Al in an interstitial position (Alᵢ) in strontium gallium oxide (Sr₂Ga₂O₅) (space group Pbca, #61) was studied in a hydrogen-like model (on r2SCAN's band mass) (remark: a hydrogen-like estimate), where its donor depth below E_c equals 0.04 eV.

Na in an interstitial position (Naᵢ) in ordered Hf₀.₅Ti₀.₅O₂ (space group P-1, #2) was studied in r2SCAN, against HSE06's band edges, where its donor depth below E_c equals 0.92 eV and its ionization energy of the deepest defect level, measured from the nearer band edge equals 0.92 eV.